First-principles data

[rev-vdW-DF2] the reaction Zr(cyclo[CCHCHCHCH])(Cp)* → Zr(Cp)* + cyclo[CCHCHCHCH]* on Si-terminated ZrSi2(021) (axes c < a < b): r(Zr···C) of the scissile bond in the transition structure = 3.09 Å, rigid-slab imaginary frequency at the first-order saddle point, given as a positive number = 42 cm⁻¹, net Bader charge of the adsorbate at the transition state = -0.20 e, ZPE(TS) − ZPE(reactant state) = -0.05 eV